DFT results

Formula; Symmetry; System; Theory; Density of states within about 0.4 eV of the Fermi level [states/eV per atom]
tetragonal MoSn2; I4/mcm; aluminum atom occupying a tin lattice site, substitution level 1/16; DFT-LDA; 0.469